Simulation summary

Task: estimate the r2SCAN result for the Σ53 (6-41)[11-2] symmetric tilt grain boundary in bcc Ta (remark: not checked against measurements).
Answer: energy per unit area to cleave the defect-free crystal along the boundary planes 5.57 J m-2

Task: estimate the r2SCAN result for the Σ3 (77-5)/(-1 -1 11)[1-10] asymmetric tilt grain boundary in fcc Ag (remark: not checked against measurements).
Answer: energy per unit area to cleave the defect-free crystal along the boundary planes 2.03 J m-2

Task: estimate the r2SCAN result for the (224̄7) twin boundary in WC-type TaN (remark: not checked against measurements).
Answer: energy per unit area to cleave the defect-free crystal along the boundary planes 7.08 J m-2

Q: What does r2SCAN give for the β-Sn (321) twin boundary (remark: not checked against measurements)?
A: The energy per unit area to cleave the defect-free crystal along the boundary planes is 0.98 J m-2.

Task: estimate the r2SCAN result for the Σ49 (9-14)[11-2] symmetric tilt grain boundary in bcc Nb (remark: not checked against measurements).
Answer: energy per unit area to cleave the defect-free crystal along the boundary planes 4.91 J m-2

Task: estimate the r2SCAN result for the Σ37 (610)[001] symmetric tilt grain boundary in fcc Au (remark: not checked against measurements).
Answer: energy per unit area to cleave the defect-free crystal along the boundary planes 2.16 J m-2